Within PBE, L10 AuCu (P4/mmm, No. 123) is found to have a DOS within ~0.2 eV of E_F of 0.313 states/eV per atom, an average electron speed at the Fermi level of 10.98 10⁵ m/s, a free-carrier plasma energy averaged over all directions of 8.293 eV, an unscreened plasma energy in the basal plane of 8.359 eV, a Drude ħω_p (c-axis component) of 8.160 eV and a direction-averaged ρλ of 8.177 10⁻¹⁶ Ω m².

WTi2 (I4/mmm, No. 139) (+1.5% biaxial strain in the (001) plane) was studied in PBEsol, where its DOS within ~0.2 eV of E_F equals 1.760 states/eV per atom, its average electron speed at the Fermi level equals 2.569 10⁵ m/s, its total energy per atom referenced to zero strain equals 4.141 meV/atom and its average in-plane stress (tensile positive) equals 2.793 GPa.

LaMnAu2 (P4/mmm, No. 123) (+2% biaxial strain in the (001) plane) was studied in revPBE, where its DOS within ~0.2 eV of E_F equals 0.707 states/eV per atom, its average electron speed at the Fermi level equals 4.125 10⁵ m/s, its spin polarisation of the electronic states near the Fermi level equals -33.07 % and its largest atomic spin magnetic moment equals 3.934 μ_B.

Within PBEsol, MgY4ScRu2 (R-3m, No. 166) is found to have a DOS within ~0.2 eV of E_F of 1.012 states/eV per atom.

Ni3Sn (R-3m, No. 166) was studied in LDA, where its DOS within ~0.2 eV of E_F equals 1.524 states/eV per atom, its average electron speed at the Fermi level equals 1.726 10⁵ m/s, its spin polarisation of the electronic states near the Fermi level equals -55.61 % and its largest atomic spin magnetic moment equals 0.552 μ_B.

Within PBEsol, SbGaAl2N4 (P-42m, No. 111) is found to have a DOS within ~0.2 eV of E_F of 0.300 states/eV per atom.

Ag5AsBr2 (R-3m, No. 166) was studied in vdW-DF-cx, where its DOS within ~0.2 eV of E_F equals 0.210 states/eV per atom.

Within PW91, Zn3As2 (Pn-3m, No. 224) (remark: doubtful) is found to have a DOS within ~0.2 eV of E_F of 0.168 states/eV per atom.

WC-type MoN (P-6m2) was studied in WC, where its DOS within ~0.2 eV of E_F equals 0.559 states/eV per atom and its average electron speed at the Fermi level equals 6.139 10⁵ m/s.

PdNi3 (P4/mmm, No. 123) (-1.2% uniaxial strain along [110]) was studied in revPBE, where its DOS within ~0.2 eV of E_F equals 1.735 states/eV per atom, its spin polarisation of the electronic states near the Fermi level equals -79.51 % and its largest atomic spin magnetic moment equals 0.754 μ_B.

Within PBEsol, NbCrSe2 (P-6m2, No. 187) (+2% biaxial strain in the (10-10) plane, other dimensions held) (remark: not the ground state; doubtful) is found to have a DOS within ~0.2 eV of E_F of 0.433 states/eV per atom, an average electron speed at the Fermi level of 3.143 10⁵ m/s, a largest atomic spin magnetic moment of 3.510 μ_B and a total energy per atom referenced to zero strain of 11.70 meV/atom.

AuAg3In (R3m, No. 160) (+0.75% biaxial strain in the (0001) plane) was studied in rSCAN (remark: doubtful), where its DOS within ~0.2 eV of E_F equals 0.313 states/eV per atom.

Au3Zn (Pm-3m, No. 221) (on the lattice of Au3Cd) was studied in optB88-vdW, where its DOS within ~0.2 eV of E_F equals 0.332 states/eV per atom.

Within PBEsol, Nb4WCN4 (P3m1) is found to have a DOS within ~0.2 eV of E_F of 0.216 states/eV per atom.

Within PBE, Fe2Pt3Ni3 (Pmm2) (+2.4% biaxial strain in the (001) plane, other dimensions held) is found to have a DOS within ~0.2 eV of E_F of 0.823 states/eV per atom, a spin polarisation of the electronic states near the Fermi level of -56.91 %, a largest atomic spin magnetic moment of 3.113 μ_B, a total energy per atom referenced to zero strain of 19.75 meV/atom and an average in-plane stress (tensile positive) of 9.666 GPa.

Within rSCAN, Nb3Al5 (Pmmm, No. 47) is found to have a DOS within ~0.2 eV of E_F of 0.464 states/eV per atom.

AlP2N3 (Fmm2, No. 42) was studied in rVV10, where its DOS within ~0.2 eV of E_F equals 0.172 states/eV per atom.

Within PBEsol, PtInAl2 (P-3m1, No. 164) is found to have a DOS within ~0.2 eV of E_F of 0.322 states/eV per atom and an average electron speed at the Fermi level of 9.236 10⁵ m/s.

Within WC, a sheet of MoReS4 (+3% biaxial strain in its plane) is found to have a DOS within ~0.2 eV of E_F of 0.560 states/eV per atom.

HfTe2 (P-3m1, No. 164) (+2.4% uniaxial strain along [0001]) was studied in LDA, where its DOS within ~0.2 eV of E_F equals 0.316 states/eV per atom, its average electron speed at the Fermi level equals 5.537 10⁵ m/s, its total energy per atom referenced to zero strain equals 2.359 meV/atom and its axial stress under uniaxial loading (tensile positive) equals 1.020 GPa.

Within PBEsol, WCo3 (P63/mmc, No. 194) (on the lattice of WRu3) is found to have a DOS within ~0.2 eV of E_F of 0.885 states/eV per atom, a spin polarisation of the electronic states near the Fermi level of -18.05 % and a largest atomic spin magnetic moment of 0.528 μ_B.

A7 Sb (-2.25% uniaxial strain along [1-100]) was studied in PBE (remark: doubtful), where its DOS within ~0.2 eV of E_F equals 0.088 states/eV per atom.

Within PBE, HfNb2C2Si (P3m1, No. 156) is found to have a DOS within ~0.2 eV of E_F of 0.437 states/eV per atom.

Within PBEsol, Pt2Pd2GeSi3 (Pm) (-1.6% biaxial strain in the (001) plane) is found to have a DOS within ~0.2 eV of E_F of 0.292 states/eV per atom, a total energy per atom referenced to zero strain of 5.730 meV/atom and an average in-plane stress (tensile positive) of -3.762 GPa.

Within PBE+D3(BJ), Ga2S2Se (P-3m1, No. 164) (at 2 GPa) is found to have a DOS within ~0.2 eV of E_F of 0.410 states/eV per atom.

Within r²SCAN, hexagonal close-packed Ir (at 10 GPa) is found to have a DOS within ~0.2 eV of E_F of 1.103 states/eV per atom.

IrSn4 (Ccce) (+1.5% biaxial strain in the (001) plane) was studied in r²SCAN, where its DOS within ~0.2 eV of E_F equals 0.350 states/eV per atom and its average in-plane stress (tensile positive) equals 2.235 GPa.

Ti2InN (P63/mmc, No. 194) (+3% uniaxial strain along [0001]) was studied in LDA, where its DOS within ~0.2 eV of E_F equals 0.478 states/eV per atom, its total energy per atom referenced to zero strain equals 7.243 meV/atom and its axial stress under uniaxial loading (tensile positive) equals 6.072 GPa.

Within rev-vdW-DF2, WReTe4 (P-6m2, No. 187) is found to have a DOS within ~0.2 eV of E_F of 0.586 states/eV per atom.

Within PBE, ZrPd4AuZn2 (R-3m, No. 166) is found to have a DOS within ~0.2 eV of E_F of 0.554 states/eV per atom.

Within LDA, Hf2InC MAX phase (P63/mmc) (+2.4% uniaxial strain along [1-100]) is found to have a DOS within ~0.2 eV of E_F of 0.253 states/eV per atom.

Within LDA, SnHg3Se2Te2 (Pm) is found to have a DOS within ~0.2 eV of E_F of 0.418 states/eV per atom.